* hydrogenated amorphous silicon carbonitride (SiCN:H) with 39% H (modelled as Si36N22C28H54), reaction Si-H + H2O → Si-OH + H2 of one molecule with one Si-H bond, at one 1.49 Å bond picked as typical, with the attacked Si bonded to 1 H, 1 N and 2 C, and the leaving H to 1 Si, in the product: r²SCAN+rVV10 (remark: the glass is a bond-switching model) d(Si–O) between the attacked atom and the O from the molecule 1.66 angstrom
* zinc-blende AlP (F-43m), Na on Al's site, charge -2, no free-carrier scattering, 1e20 defects/cm³: PBEsol (partly with r²SCAN force constants) + T-matrix and Boltzmann transport (remark: the same calculation in r2SCAN missed its lab check on dopants that give free carriers; the defect's scattering is probably a little low) loss of lattice thermal conductivity (LTC) at room temperature 54 %, additional thermal resistivity at room temperature 14 m K/kW
* first transition state in the aqueous cleavage of the Si-H bond of Si(AsH2)(SiH3)(OH)-H (a cluster model of silicon with arsenic) by water, 3 further explicit waters, in pure water, associative path; at this point: Si-O forms and 2 H transfers: B3LYP-D4/C-PCM Si-H bond distance (bond to the leaving group) 1.560 angstrom, imag. freq. (abs. value) 356 cm⁻¹, forming Si–O bond distance 1.816 angstrom, forming bond–leaving group bond angle 171 °
* elementary step CH₃OH* + * → CH₃O* + H* on Co(0001): RPBE//rev-vdW-DF2 energy barrier for the surface reaction from the adsorbed initial state 0.97 eV, transition-state energy relative to the gas-phase reactant 0.97 eV